Calculated properties

the W cluster of 4 atoms on the hydroxylated α-Al2O3(0001) surface, with 15.3 bridging OH per nm² (adsorbed without reacting with the surface) was studied in rev-vdW-DF2 (remark: the same calculation in r2SCAN+rVV10 missed its lab check; may include a change of the surface itself; rests on an intact structure that is metastable against reacting with the surface; the flat form isn't level), where its energy of the heaped or upright form less the flat-lying form equals -0.59 eV.